[DFT (PBEsol)] Hf3Mn2Pd (101) (P4/mmm, no. 123), slab thickness = 9.0 Å: work function = 3.7 eV
[DFT-LDA] AuAl8 (001) (I4/mmm, no. 139), slab thickness = 8.0 Å: work function = 4.6 eV
[HSE12s] W3RuIr2 (101) (P4/mmm, no. 123), slab thickness = 5.4 Å: work function = 4.6 eV
[HSE06 hybrid DFT] Nb3Br8, Hf on the Nb site in a sheet, 1-in-9 replacement (remark: doubtful): work function = 4.5 eV
[r2SCAN meta-GGA] Ta2Ni3Al (P63/mmc), (10-10) surface, 8.4 Å film: work function = 4.3 eV
[DFT-LDA] PuRh3 (111) (Pm-3m, no. 221), slab thickness = 6.8 Å: work function = 4.4 eV
[DFT (PBEsol)] W2Ga2Al7 (010) (C2/m, no. 12), slab thickness = 12.2 Å: work function = 4.1 eV
[r2SCAN meta-GGA] Ca2Pd2Cu (Immm), (100) surface, 8.5 Å film: work function = 3.2 eV
[DFT (PBEsol)] Pt3Cu, (110)-oriented slab, film thickness ~10 Å, {100}-oriented with respect to the parent cubic axes, Pd in place of the outermost Pt: work function = 5.1 eV
[DFT (PBEsol)] Y6Al2O (111) (Fm-3m, no. 225), slab thickness = 16.4 Å: work function = 3.6 eV
[DFT (PBEsol)] Mg2Sc6O (Fm-3m), (111) surface, 5.2 Å film: work function = 3.9 eV
[BEEF-vdW] Nb2Co3Sn, (10-10)-oriented slab, ~9 Å thick, indexed on the ordered crystal's axes: work function = 4.4 eV
[HISS] Au2GeSb (R-3m), (11-20) surface, 4.0 Å film (remark: doubtful): work function = 4.5 eV
[r2SCAN meta-GGA] Y2ZnSn (001) (P21/m, no. 11), slab thickness = 7.9 Å: work function = 2.6 eV
[r2SCAN+SOC] Zr2TaMoC4 (R3m), (11-20) surface, 8.0 Å film: work function = 3.5 eV
[rMS-RPBEl] NbGeTe4, neutral Te vacancy (next to 2 Nb and 3 Te) in a sheet, cell size N_atoms = 36 (remark: doubtful: the cells may differ in a second way, such as a distortion that only some of them made, so their differences needn't come from the stated change): work function = 4.0 eV
[DFT (PBEsol)] Ti8Ta (110) (I4/mmm, no. 139), slab thickness = 12.2 Å: work function = 4.3 eV
[HSE06+D3(BJ)] Mo3VSe7Te (Cm, no. 8), two-dimensional crystal, 1L (remark: doubtful): work function = 5.7 eV
[r2SCAN meta-GGA] YMnPdSi2 (100) (I-4m2, no. 119), slab thickness = 6.0 Å: work function = 4.3 eV
[r2SCAN+rVV10] Nb5VW4 (101) (P4/mmm, no. 123), slab thickness = 6.3 Å: work function = 3.9 eV
[WC] Ti2Co, (001)-oriented slab, film thickness ~10 Å, {100}-oriented with respect to the parent cubic axes, Zr in place of the outermost Ti: work function = 4.0 eV
[DFT (PBEsol)] YNiGe3 (Cmmm), (100) surface, 8.1 Å film: work function = 4.3 eV
[rVV10] Zr4CN3 (P4/mmm), (110) surface, 4.6 Å film: work function = 3.2 eV
[HSE06 hybrid DFT] Sr2Pd (101) (I4/mcm, no. 140), slab thickness = 5.1 Å: work function = 2.5 eV